- rhombohedral COSe (space group R3m, #160), same cell size and shape as COS: r2SCAN+D3(BJ) G$_{H}$ 6.82 GPa, Hill-averaged Young's modulus 17.44 GPa, elastic stiffness constant C$_{11}$ 18.95 GPa, elastic stiffness constant C$_{12}$ 8.12 GPa, elastic stiffness constant C$_{13}$ 3.65 GPa
- Ti3S2Se4 (space group P3m1): rev-vdW-DF2 near-Fermi-level density of states (DOS, window half-width ≈ 0.2 eV) 0.303 states/eV per atom